Within DFT-PBEsol, ordered Si0.5Ge0.5O2 (space group I-4m2, #119) (remark: doubtful: it includes the strain energy of another functional's geometry) is found to have an excess enthalpy over a mechanical mixture of Fd-3m SiO2 and Fd-3m GeO2 of 4.619 meV atom⁻¹. Within DFT (LDA), ordered Si0.75Ge0.25O2 (space group P-4m2, #115) (remark: doubtful: it includes the strain energy of another functional's geometry) is found to have an excess enthalpy over a mechanical mixture of Fd-3m SiO2 and Fd-3m GeO2 of 8.260 meV atom⁻¹.